{"compound": "tetragonal Mg5Hf3", "space_group": "I4/mmm, No. 139", "method": "MACE-MPA-0 (machine-learned potential)", "E_form [eV atom⁻¹]": 0.2}
{"compound": "MgLaNi2As2", "space_group": "P-3m1", "method": "r2SCAN", "E_form [eV atom⁻¹]": -0.9}
{"compound": "monoclinic ordered Ge0.75Si0.25C", "space_group": "Pm, No. 6", "method": "vdW-DF2", "remark": "doubtful: it includes the strain energy of another functional's geometry", "E_form [eV atom⁻¹]": 0.9}
{"compound": "orthorhombic Hf2Al", "space_group": "Cmcm, No. 63", "method": "PBEsol", "E_form [eV atom⁻¹]": -0.2}
{"compound": "tetragonal BaAgIn6", "space_group": "P4/mmm, No. 123", "method": "PBEsol", "E_form [eV atom⁻¹]": -0.3}
{"compound": "monoclinic HfSnSSe3", "space_group": "Cm, No. 8", "method": "HSE06", "remark": "doubtful: it includes the strain energy of another functional's geometry", "E_form [eV atom⁻¹]": -0.9}
{"compound": "cubic ordered Hf0.25Zr0.75CoPtIn", "space_group": "P-43m, No. 215", "method": "mBEEF", "remark": "doubtful: it includes the strain energy of another functional's geometry", "E_form [eV atom⁻¹]": -0.8}
{"compound": "monoclinic ScAlTa2O8", "space_group": "P2, No. 3", "method": "WC", "remark": "doubtful: it includes the strain energy of another functional's geometry", "E_form [eV atom⁻¹]": -3.1}
{"compound": "orthorhombic TaMo6", "space_group": "Fmmm, No. 69", "method": "PET-OMAD-S (machine-learned potential)", "E_form [eV atom⁻¹]": 0.0}
{"compound": "rhombohedral MgTi3Fe8", "space_group": "R3m, No. 160", "method": "MACE-MPA-0 (machine-learned potential)", "E_form [eV atom⁻¹]": -0.2}
{"compound": "NiW", "space_group": "Pm-3m", "method": "PET-OMat-S (machine-learned potential)", "E_form [eV atom⁻¹]": 0.3}
{"compound": "tetragonal Sr2Ti2As2OF2", "space_group": "I4/mmm, No. 139", "method": "PBEsol", "E_form [eV atom⁻¹]": -2.4}